First-principles data

compound  case  method  remark  doping energy per Ga atom, β-Ga2O3 source and m-HfO2 sink [eV per Ga]  vacuum-level step change ΔΔE_vac (doped minus undoped, dopant side minus opposite side) [eV]
vacuum-separated Hf0.5Zr0.5O2 (-111) slab containing 6 cation layers and constructed from the monoclinic structure (space group P21/c)  Ga-doped on Hf sites, 2 Ga and 1 O vacancy per 44 Å² cell, Hf and Zr alternating by plane, bare, dopants in the outermost cation layer  r²SCAN+rVV10  not checked against measurements  0.489  0.17